DFT results

(010) PtNiSi2 surface (Pmc2_1, orthorhombic), film thickness 17.6 Å
functional: GGA-PBEsol
WF: 4.68 eV

In4PSbAs2 (Pmm2, orthorhombic)
functional: GGA-PBEsol
remark: doubtful
G_VRH: 25.77 GPa
E_VRH: 66.68 GPa
polycrystalline Poisson's ratio ν (Hill average): 0.294
hardness (Vickers, empirical estimate): 3.891 GPa
polycrystalline P-wave velocity: 4.021 km/s
speed of sound (shear waves, polycrystal): 2.173 km/s

GaNbSi2 (P21), (001) surface, 5.0 Å film
functional: GGA-PBEsol
remark: doubtful
density of states within about 0.2 eV of the Fermi energy: 0.400 states/eV per atom

ordered Ge0.5Si0.5O2 (C222_1, orthorhombic), point defect N_O (site 2 of 2), substitution level 1/16
functional: GGA-PBE
a-axis length: 7.239 angstrom
b-axis length: 7.207 angstrom
c-axis length: 7.083 angstrom
⟨d_NN⟩ (dopant site, 2-fold coordination): 1.780 angstrom
relative variation of the volume per atom: 0.600 %

beta-HgS (F-43m), Al substituting for Hg, 1 in 16
functional: r²SCAN
remark: doubtful
substitution energy: -2.15 eV

La3TiAl2O9 (P-3m1, trigonal)
functional: SevenNet-0 (machine-learned potential)
volume: 11.5 A^3/atom

Co3NiSiGe (Pm)
functional: GGA-PBEsol
net spin moment: 0.20 μB per atom

ReWS4 (Pm, monoclinic), ultrathin sheet, 2L
functional: MS2
WF: 4.37 eV

(110) LaIrP surface (I4_1md, tetragonal), film thickness 4.4 Å
functional: GGA-PBEsol
density of states within about 0.2 eV of the Fermi energy: 0.570 states/eV per atom

corundum-type indium sesquioxide
functional: PBE0@PBE
calculated E_g (direct): 3.114 eV
expt.: In2O3 (cubic, Ia-3): band gap = 2.8 eV (direct)

3R-WS2 (R3m), sheet, 1 layer
functional: r²SCAN
electron affinity: 3.84 eV

WMoSi4 (Cmmm), neutral Mo vacancy, 36-atom cell, from the pure elements
functional: r²SCAN
remark: doubtful: it includes the strain energy of another functional's geometry
formation energy: 3.85 eV

TaMoS2Se2 (P-6m2, hexagonal), point defect Fe_Mo, biaxially strained by -3% in the ordered crystal's own (0001) plane, 1 out of 4
functional: LDA
density of states within about 0.4 eV of the Fermi energy: 0.605 states/eV per atom
spin polarization near the Fermi level: 11.82 %
net μ_spin per cell: 1.501 μB
largest atomic spin magnetic moment: 1.392 μB

ZrSnSe4 (P2/m, monoclinic)
functional: PBE+D3(BJ)
volume: 25.2 A^3/atom

Ti4HgPbC2 (P-6m2, hexagonal), point defect v_Ti^0 (site 1 of 2), 32 atoms per supercell
functional: r²SCAN
density of states within about 0.4 eV of the Fermi energy: 0.486 states/eV per atom

La2PdPt3Ga3Al3 (P3m1, trigonal)
functional: revTPSS
density of states within about 0.4 eV of the Fermi energy: 0.415 states/eV per atom

CoCu3 (Cmcm, orthorhombic)
functional: MEAM (force field)
remark: without LO-TO splitting
maximum zone-center phonon frequency (no LO-TO splitting): 243 1/cm

CoCuAl (I4mm), (110) surface, 4.0 Å film
functional: GGA-PBEsol
nearest-neighbor distance averaged over all atoms: 2.368 angstrom
film thickness (nucleus to nucleus): 2.542 angstrom
shortest interatomic distance: 2.356 angstrom

Ir3Ru (Imm2, orthorhombic)
functional: LDA
remark: doubtful: it includes the strain energy of another functional's geometry
mixing energy relative to Ru and Ir in the P63/mmc structure: -52.28 meV/atom

In2Al4NAs5 (P3m1, trigonal), point defect v_As^0 (site 2 of 5), 36 atoms per supercell
functional: HSE03
remark: doubtful
net μ_spin per cell: 0.500 μB
largest atomic spin magnetic moment: 0.039 μB

HfZr7C2N6 (Pm)
functional: GGA-PBEsol
volume: 12.0 A^3/atom

SnMgO2 (P21/m), Sb substituting for Sn, 1 in 8
functional: PBE+D3
remark: doubtful: the moment doesn't fit the electron count, so bands are partly filled on this k-mesh
calculated largest energy gap near the Fermi level: 1.263 eV
calculated HOMO-LUMO energy gap ΔE_HL: 0.000 eV

Ga4Se3S (P3m1), neutral Ga vacancy (site 1 of 8), 48-atom cell
functional: rev-vdW-DF2
calculated largest energy gap near the Fermi level: 0.833 eV
calculated HOMO-LUMO energy gap ΔE_HL: 0.000 eV

(110) CoPdNi surface (I4mm, tetragonal), film thickness 3.7 Å
functional: MACE-MPA-0 (machine-learned potential)
surface energy γ: 1.78 J/m²